Calculated properties

Formula; System; Theory; Result
the gas-phase silylation Hf(N(CH3)2)4 + SiH4 → Hf(N(CH3)2)3(SiH3) + HN(CH3)2; -; ωB97X-D3(BJ); "d(Hf–Si) of the new bond in the first product 2.74 Å; Mayer's bond order for the new hafnium-silicon bond in the first-listed product 0.91; Hirshfeld charge of Hf in the first product 0.59 e; length of the new hydrogen–nitrogen bond in the second reaction product 1.01 Å; BO_Mayer(H–N) of the new bond in product 2 0.98"
intermediate of the gas-phase reaction Hf(N(CH3)2)4 + cyclo[NHSiH2NHSiH2] → Hf(NHSiH2NHSiH2N(CH3)2)(N(CH3)2)3; "singlet, with both the old and the new bonds; second reactant: a molecular model of a silazane ring of two Si; surface modeled: silicon nitride"; ωB97X-D3(BJ); "Hf–Si distance for the extra bond between the two reactants 2.85 Å; Mayer bond order (MBO) of the additional Hf–Si bond linking the reactants 0.20; Hf–H distance for the extra bond between the two reactants 2.37 Å; Mayer bond order (MBO) of the additional Hf–H bond linking the reactants 0.17; q_Hirshfeld (first reactant fragment) 0.06 e"